Relaxed structures from a DFT study of these cases:
- the In-Ni pair (In on Ag's site and Ni on Ag's site) in Ag (Fm-3m); 108-site supercell
- In on Ag's site in Ag (Fm-3m); 108-site supercell
- Ni on Ag's site in Ag (Fm-3m); 108-site supercell

They can include metastable forms, forms that only their symmetry keeps from distorting, and reference structures, such as a clean host or a free molecule. Many lattices were held, and may come from another functional. Learned potentials proposed many of the starting structures, and made any amorphous part.

A supercell with Ni in place of Ag (107 Ag and 1 Ni atoms, net moment 0.2 μB), relaxed in r2SCAN:
108
Lattice="0 -12.3201 0 -12.3201 0 0 0 0 -12.3201" pbc="T T T"
Ag -8.223 -12.314 -12.314
Ag -4.097 -12.314 -12.314
Ag 0 -12.278 -12.278
Ag -10.309 -10.267 -12.278
Ag -2.011 -10.267 -12.278
Ag 0 -8.255 -12.278
Ag -8.223 -8.219 -12.314
Ag -4.097 -8.219 -12.314
Ag -10.272 -6.169 -12.314
Ag -6.16 -6.163 -12.317
Ag -2.048 -6.169 -12.314
Ag -8.216 -4.107 -12.317
Ag -4.104 -4.107 -12.317
Ag -6.16 -2.051 -12.317
Ag -10.272 -2.044 -12.314
Ag -2.048 -2.044 -12.314
Ag -10.309 -12.278 -10.267
Ag -2.011 -12.278 -10.267
Ag -8.21 -10.267 -10.267
Ag -4.111 -10.267 -10.267
Ni 0 -10.267 -10.267
Ag -10.309 -8.255 -10.267
Ag -2.011 -8.255 -10.267
Ag -6.16 -8.213 -10.267
Ag -8.225 -6.172 -10.267
Ag -4.095 -6.172 -10.267
Ag 0 -6.156 -10.267
Ag -10.266 -4.107 -10.267
Ag -6.16 -4.107 -10.267
Ag -2.054 -4.107 -10.267
Ag 0 -2.057 -10.267
Ag -8.225 -2.042 -10.267
Ag -4.095 -2.042 -10.267
Ag -6.16 -0.001 -10.267
Ag 0 -12.278 -8.255
Ag -10.309 -10.267 -8.255
Ag -2.011 -10.267 -8.255
Ag 0 -8.255 -8.255
Ag -8.223 -12.314 -8.219
Ag -4.097 -12.314 -8.219
Ag -6.16 -10.267 -8.213
Ag -8.223 -8.219 -8.219
Ag -4.097 -8.219 -8.219
Ag -10.272 -6.169 -8.219
Ag -6.16 -6.163 -8.216
Ag -2.048 -6.169 -8.219
Ag -8.216 -4.107 -8.216
Ag -4.104 -4.107 -8.216
Ag 0 -4.107 -8.213
Ag -6.16 -2.051 -8.216
Ag -10.272 -2.044 -8.219
Ag -2.048 -2.044 -8.219
Ag -10.272 -12.314 -6.169
Ag -6.16 -12.317 -6.163
Ag -2.048 -12.314 -6.169
Ag -8.225 -10.267 -6.172
Ag -4.095 -10.267 -6.172
Ag 0 -10.267 -6.156
Ag -10.272 -8.219 -6.169
Ag -6.16 -8.216 -6.163
Ag -2.048 -8.219 -6.169
Ag -8.216 -6.163 -6.163
Ag -4.104 -6.163 -6.163
Ag 0 -6.172 -6.172
Ag -10.269 -4.107 -6.163
Ag -6.16 -4.107 -6.161
Ag -2.051 -4.107 -6.163
Ag -8.216 -2.05 -6.163
Ag -4.104 -2.05 -6.163
Ag 0 -2.042 -6.172
Ag -8.216 -12.317 -4.107
Ag -4.104 -12.317 -4.107
Ag -10.266 -10.267 -4.107
Ag -6.16 -10.267 -4.107
Ag -2.054 -10.267 -4.107
Ag -8.216 -8.216 -4.107
Ag -4.104 -8.216 -4.107
Ag 0 -8.213 -4.107
Ag -10.269 -6.163 -4.107
Ag -6.16 -6.161 -4.107
Ag -2.051 -6.163 -4.107
Ag -8.215 -4.107 -4.107
Ag -4.106 -4.107 -4.107
Ag 0 -4.107 -4.107
Ag -10.269 -2.051 -4.107
Ag -6.16 -2.052 -4.107
Ag -2.051 -2.051 -4.107
Ag 0 -0.001 -4.107
Ag -6.16 -12.317 -2.051
Ag 0 -10.267 -2.057
Ag -6.16 -8.216 -2.051
Ag -8.216 -6.163 -2.05
Ag -4.104 -6.163 -2.05
Ag -10.269 -4.107 -2.051
Ag -6.16 -4.107 -2.052
Ag -2.051 -4.107 -2.051
Ag -8.216 -2.05 -2.05
Ag -4.104 -2.05 -2.05
Ag -10.272 -12.314 -2.044
Ag -2.048 -12.314 -2.044
Ag -8.225 -10.267 -2.042
Ag -4.095 -10.267 -2.042
Ag -10.272 -8.219 -2.044
Ag -2.048 -8.219 -2.044
Ag 0 -6.172 -2.042
Ag 0 -2.042 -2.042
Ag -6.16 -10.267 -0.001
Ag 0 -4.107 -0.001

A supercell with In in place of Ag and Ni in place of Ag (106 Ag, 1 In and 1 Ni atoms), relaxed in r2SCAN:
108
Lattice="0 -12.3201 0 -12.3201 0 0 0 0 -12.3201" pbc="T T T"
Ag -10.245 -10.302 -12.315
Ag -6.17 -10.274 -12.318
Ag -8.214 -8.219 -12.318
Ag -4.108 -8.215 -12.317
Ag -6.162 -6.158 -12.317
Ag -2.051 -6.159 -12.317
Ag -12.313 -4.096 -12.318
Ag -8.217 -4.097 -12.313
Ag -4.109 -4.105 -12.317
Ag -2.048 -2.053 -12.318
Ag -10.264 -2.011 -12.276
Ag -6.17 -2.05 -12.313
Ag -12.285 -0.022 -12.315
Ag -8.256 -0.002 -12.276
Ni -10.288 -12.299 -10.267
In -12.243 -10.344 -10.267
Ag -8.252 -10.307 -10.267
Ag -4.116 -10.267 -10.267
Ag -10.248 -8.193 -10.267
Ag -6.172 -8.22 -10.267
Ag -2.047 -8.22 -10.267
Ag -8.208 -6.156 -10.267
Ag -4.106 -6.16 -10.267
Ag 0.001 -6.151 -10.267
Ag -10.262 -4.109 -10.267
Ag -6.171 -4.096 -10.267
Ag -2.046 -4.094 -10.267
Ag -4.111 -2.059 -10.267
Ag -12.279 -2.015 -10.267
Ag -8.256 -2.01 -10.267
Ag -6.158 -0.005 -10.267
Ag -2.074 -0.018 -10.267
Ag -10.264 -2.011 -8.257
Ag -8.256 -0.002 -8.257
Ag -10.245 -10.302 -8.218
Ag -6.17 -10.274 -8.215
Ag -2.057 -10.274 -8.208
Ag -12.313 -8.21 -8.208
Ag -8.214 -8.219 -8.215
Ag -4.108 -8.215 -8.216
Ag -10.263 -6.158 -8.211
Ag -6.162 -6.158 -8.217
Ag -2.051 -6.159 -8.216
Ag -12.313 -4.096 -8.215
Ag -8.217 -4.097 -8.22
Ag -4.109 -4.105 -8.217
Ag -2.048 -2.053 -8.215
Ag -6.17 -2.05 -8.22
Ag -12.285 -0.022 -8.218
Ag -4.109 -0.003 -8.211
Ag -12.315 -10.271 -6.157
Ag -8.212 -10.273 -6.162
Ag -4.109 -10.27 -6.162
Ag -10.263 -8.221 -6.166
Ag -6.161 -8.216 -6.162
Ag -2.052 -8.215 -6.163
Ag -12.317 -6.157 -6.162
Ag -8.214 -6.157 -6.162
Ag -4.107 -6.159 -6.161
Ag -10.265 -4.095 -6.171
Ag -6.163 -4.104 -6.163
Ag -2.051 -4.105 -6.162
Ag -12.313 -2.055 -6.162
Ag -4.109 -2.053 -6.162
Ag -8.217 -2.049 -6.17
Ag -10.261 -0.005 -6.15
Ag -6.172 -0.001 -6.171
Ag -2.046 -0.004 -6.166
Ag -10.26 -10.267 -4.107
Ag -6.16 -10.27 -4.107
Ag -2.057 -10.27 -4.107
Ag -12.317 -8.21 -4.107
Ag -8.212 -8.214 -4.107
Ag -4.108 -8.215 -4.107
Ag -10.265 -6.157 -4.107
Ag -6.161 -6.159 -4.107
Ag -2.051 -6.159 -4.107
Ag -12.317 -4.106 -4.107
Ag -8.215 -4.103 -4.107
Ag -4.108 -4.106 -4.107
Ag -10.264 -2.059 -4.107
Ag -6.163 -2.052 -4.107
Ag -2.052 -2.055 -4.107
Ag -8.208 -0.003 -4.107
Ag -4.11 -0.002 -4.107
Ag 0 -0.007 -4.107
Ag -12.315 -10.271 -2.057
Ag -8.212 -10.273 -2.051
Ag -4.109 -10.27 -2.051
Ag -6.161 -8.216 -2.052
Ag -2.052 -8.215 -2.051
Ag -12.317 -6.157 -2.051
Ag -8.214 -6.157 -2.052
Ag -4.107 -6.159 -2.052
Ag -6.163 -4.104 -2.05
Ag -2.051 -4.105 -2.052
Ag -12.313 -2.055 -2.051
Ag -4.109 -2.053 -2.052
Ag -10.261 -0.005 -2.063
Ag -10.263 -8.221 -2.047
Ag -10.265 -4.095 -2.042
Ag -8.217 -2.049 -2.043
Ag -6.172 -0.001 -2.042
Ag -2.046 -0.004 -2.047
Ag -2.057 -10.274 -0.005
Ag -12.313 -8.21 -0.005
Ag -10.263 -6.158 -0.003
Ag -4.109 -0.003 -0.003

A supercell with In in place of Ag and Ni in place of Ag (106 Ag, 1 In and 1 Ni atoms), relaxed in r2SCAN:
108
Lattice="0 -12.3201 0 -12.3201 0 0 0 0 -12.3201" pbc="T T T"
Ag -8.199 -12.317 -12.317
Ag -4.112 -12.284 -12.284
Ag -6.116 -10.267 -12.283
Ag -2.116 -10.267 -12.293
Ag -8.199 -8.217 -12.317
Ag -4.112 -8.249 -12.284
Ag -6.155 -6.166 -12.316
Ag -2.063 -6.166 -12.317
Ag -8.207 -4.107 -12.318
Ag -6.155 -2.047 -12.316
Ag -2.063 -2.048 -12.317
Ag -6.116 -12.283 -10.267
Ag -2.116 -12.293 -10.267
In -12.314 -10.267 -10.267
Ag -8.207 -10.267 -10.267
Ni -4.118 -10.267 -10.267
Ag -6.116 -8.251 -10.267
Ag -10.247 -8.194 -10.267
Ag -2.116 -8.241 -10.267
Ag -8.196 -6.168 -10.267
Ag -4.111 -6.152 -10.267
Ag -0.013 -6.163 -10.267
Ag -10.261 -4.107 -10.267
Ag -6.161 -4.107 -10.267
Ag -2.059 -4.107 -10.267
Ag -4.111 -2.061 -10.267
Ag -0.013 -2.051 -10.267
Ag -8.196 -2.046 -10.267
Ag -10.247 -0.02 -10.267
Ag -6.116 -10.267 -8.251
Ag -8.199 -12.317 -8.217
Ag -4.112 -12.284 -8.249
Ag -10.247 -10.267 -8.194
Ag -2.116 -10.267 -8.241
Ag -8.199 -8.217 -8.217
Ag -4.112 -8.249 -8.249
Ag -0.009 -8.202 -8.202
Ag -10.263 -6.159 -8.213
Ag -6.155 -6.166 -8.218
Ag -2.063 -6.166 -8.217
Ag -8.207 -4.107 -8.215
Ag -4.11 -4.107 -8.212
Ag -0.003 -4.107 -8.21
Ag -10.263 -2.054 -8.213
Ag -6.155 -2.047 -8.218
Ag -2.063 -2.048 -8.217
Ag -0.009 -0.011 -8.202
Ag -6.155 -12.316 -6.166
Ag -2.063 -12.317 -6.166
Ag -8.196 -10.267 -6.168
Ag -4.111 -10.267 -6.152
Ag -0.013 -10.267 -6.163
Ag -10.263 -8.213 -6.159
Ag -6.155 -8.218 -6.166
Ag -2.063 -8.217 -6.166
Ag -8.208 -6.161 -6.161
Ag -4.109 -6.169 -6.169
Ag -0.003 -6.159 -6.159
Ag -10.266 -4.107 -6.159
Ag -6.158 -4.107 -6.161
Ag -2.057 -4.107 -6.161
Ag -8.208 -2.052 -6.161
Ag -0.003 -2.054 -6.159
Ag -4.109 -2.044 -6.169
Ag -10.263 0 -6.159
Ag -8.207 -12.318 -4.107
Ag -10.261 -10.267 -4.107
Ag -6.161 -10.267 -4.107
Ag -2.059 -10.267 -4.107
Ag -8.207 -8.215 -4.107
Ag -4.11 -8.212 -4.107
Ag -0.003 -8.21 -4.107
Ag -10.266 -6.159 -4.107
Ag -6.158 -6.161 -4.107
Ag -2.057 -6.161 -4.107
Ag -8.211 -4.107 -4.107
Ag -4.108 -4.107 -4.107
Ag -0.002 -4.107 -4.107
Ag -10.266 -2.055 -4.107
Ag -6.158 -2.052 -4.107
Ag -2.057 -2.053 -4.107
Ag -4.11 -0.002 -4.107
Ag -0.003 -0.003 -4.107
Ag -4.111 -10.267 -2.061
Ag -0.013 -10.267 -2.051
Ag -10.263 -8.213 -2.054
Ag -8.208 -6.161 -2.052
Ag -0.003 -6.159 -2.054
Ag -10.266 -4.107 -2.055
Ag -6.158 -4.107 -2.052
Ag -2.057 -4.107 -2.053
Ag -8.208 -2.052 -2.052
Ag -0.003 -2.054 -2.054
Ag -10.263 0 -2.054
Ag -6.155 -12.316 -2.047
Ag -2.063 -12.317 -2.048
Ag -8.196 -10.267 -2.046
Ag -6.155 -8.218 -2.047
Ag -2.063 -8.217 -2.048
Ag -4.109 -6.169 -2.044
Ag -4.109 -2.044 -2.044
Ag -10.247 -10.267 -0.02
Ag -0.009 -8.202 -0.011
Ag -10.263 -6.159 0
Ag -4.11 -4.107 -0.002
Ag -0.003 -4.107 -0.003
Ag -10.263 -2.054 0
Ag -0.009 -0.011 -0.011

A supercell with In in place of Ag and Ni in place of Ag (106 Ag, 1 In and 1 Ni atoms), relaxed in r2SCAN:
108
Lattice="0 -12.3201 0 -12.3201 0 0 0 0 -12.3201" pbc="T T T"
In -12.312 -10.275 -10.278
Ag -8.211 -10.273 -10.279
Ag -4.116 -10.27 -10.269
Ag -10.25 -8.209 -10.279
Ag -6.164 -8.211 -10.269
Ag -2.066 -8.201 -10.269
Ag -12.316 -6.15 -10.269
Ag -8.214 -6.156 -10.268
Ag -4.11 -6.157 -10.267
Ag -10.261 -4.093 -10.279
Ag -6.163 -4.104 -10.268
Ag -2.056 -4.103 -10.269
Ag -12.313 -2.056 -10.279
Ag -8.215 -2.051 -10.277
Ag -4.111 -2.053 -10.268
Ag -10.249 -0.018 -10.267
Ag -6.173 -0.005 -10.279
Ag -2.057 -0.017 -10.279
Ag -10.249 -10.268 -8.195
Ag -6.165 -10.27 -8.207
Ag -2.065 -10.271 -8.193
Ag -12.316 -8.201 -8.193
Ag -8.214 -8.214 -8.21
Ag -4.11 -8.213 -8.211
Ag -10.264 -6.156 -8.21
Ag -6.162 -6.158 -8.212
Ag -2.054 -6.157 -8.211
Ag -12.317 -4.102 -8.207
Ag -8.215 -4.103 -8.211
Ag -4.109 -4.105 -8.212
Ag -10.264 -2.056 -8.21
Ag -6.164 -2.052 -8.211
Ag -2.053 -2.053 -8.21
Ag -8.211 -0.003 -8.21
Ag -4.11 -0.003 -8.21
Ag 0.001 -0.018 -8.195
Ag -4.111 -10.27 -6.154
Ag -6.163 -8.216 -6.155
Ag -2.053 -8.214 -6.154
Ag -12.317 -6.156 -6.154
Ag -8.215 -6.158 -6.155
Ag -4.109 -6.158 -6.158
Ag -6.164 -4.103 -6.156
Ag -2.051 -4.103 -6.155
Ag -4.109 -2.052 -6.155
Ag -10.263 -0.004 -6.157
Ag -12.312 -10.275 -6.138
Ag -8.216 -10.274 -6.144
Ag -10.263 -8.224 -6.143
Ag -10.266 -4.094 -6.144
Ag -12.313 -2.051 -6.144
Ag -8.218 -2.049 -6.147
Ag -6.173 0 -6.144
Ag -2.043 -0.004 -6.143
Ag -10.26 -10.31 -4.061
Ag -6.168 -10.272 -4.101
Ag -2.051 -10.272 -4.102
Ag -12.315 -8.215 -4.102
Ag -8.216 -8.221 -4.101
Ag -4.11 -8.215 -4.105
Ag -10.266 -6.157 -4.108
Ag -6.163 -6.158 -4.105
Ag -2.052 -6.157 -4.105
Ag -12.315 -4.099 -4.101
Ag -8.218 -4.098 -4.101
Ag -4.109 -4.104 -4.105
Ag -2.046 -2.051 -4.101
Ag -10.265 -2.016 -4.062
Ag -6.169 -2.049 -4.101
Ag -12.276 -0.007 -4.061
Ag -8.251 -0.002 -4.062
Ag -4.11 -0.001 -4.108
Ag -12.282 -10.305 -2.067
Ag -8.246 -10.306 -2.059
Ag -4.11 -10.265 -2.058
Ag -10.263 -8.206 -2.058
Ag -6.17 -8.222 -2.056
Ag -2.047 -8.22 -2.058
Ag -8.21 -6.158 -2.055
Ag -4.109 -6.158 -2.055
Ag -0.001 -6.156 -2.058
Ag -10.266 -4.112 -2.056
Ag -6.171 -4.096 -2.054
Ag -2.045 -4.096 -2.056
Ag -4.109 -2.056 -2.055
Ag -12.281 -2.021 -2.059
Ag -8.251 -2.016 -2.056
Ni -10.256 -0.01 -2.064
Ag -6.154 -0.001 -2.056
Ag -2.061 -0.004 -2.058
Ag -10.253 -10.312 -0.068
Ag -12.275 -0.014 -0.068
Ag -6.168 -10.272 -0.013
Ag -2.061 -10.273 -0.025
Ag -12.314 -8.205 -0.025
Ag -8.216 -8.219 -0.01
Ag -4.11 -8.214 -0.005
Ag -10.264 -6.157 -0.002
Ag -6.163 -6.157 -0.002
Ag -2.053 -6.157 -0.005
Ag -12.315 -4.098 -0.013
Ag -8.216 -4.098 -0.007
Ag -4.11 -4.104 -0.002
Ag -6.168 -2.051 -0.007
Ag -2.047 -2.05 -0.01
Ag -10.263 -2.016 -0.049
Ag -8.25 -0.004 -0.049
Ag -4.11 -0.003 -0.002
